DFT results

HSE06 ΔSCF on r2SCAN+rVV10 geometries run on pristine am-InGaZnO4 surface, surface Ga atom (bonded to 4 O, and to F of the adsorbate; 1.7 Å below the adsorbate-free surface's top heavy atom) beside intact adsorbed XeF2, coverage 0.86 per nm² (remark: its lab check passed, but had no case like this; one small patch, and a learned potential made the glass; its calibration, in a metal, may not carry over; at best metastable, as a reacted form is lower) finished: Ga 2p3/2 core-electron binding energy (CEBE) from the adsorbate-free substrate's vacuum level on a scale anchored to one measured line = 1123.11 eV